Calculated properties

InGaZnO4 (P2/m), Cr on Ga's site, with its cations ordered, net spin 1 μB at charge +2 and 2 μB at charge +1; HSE06; mass-weighted displacement ΔQ between the charge states (+2/+1) 2.33 amu^½ Å; largest displacement of an atom between the charge states (+2/+1) 0.16 Å
beta-Si3N4 (P63/m), Pt on Si's site, net spin 1 μB at charge -1 and 0 μB at charge -2; HISS (remark: the spin is unsure); mass-weighted displacement ΔQ between the charge states (-1/-2) 2.98 amu^½ Å; largest displacement of an atom between the charge states (-1/-2) 0.18 Å
diamond cubic Si (Fd-3m), C on Si's site next to interstitial H, net spin 0 μB at charge +1 and 1 μB at charge 0; HSE06; mass-weighted displacement ΔQ between the charge states (+1/0) 1.00 amu^½ Å; largest displacement of an atom between the charge states (+1/0) 0.11 Å
monoclinic HfO2 (P21/c), P on O's site, on the O site with 3 Hf neighbours at a mean 2.08 Å, net spin 1 μB at charge +2 and 0 μB at charge +1, in a metastable form at charge +1; HISS (remark: it has rearranged away from the named sites; one charge is never the lowest (negative U)); mass-weighted displacement ΔQ between the charge states (+2/+1) 2.37 amu^½ Å; largest displacement of an atom between the charge states (+2/+1) 0.18 Å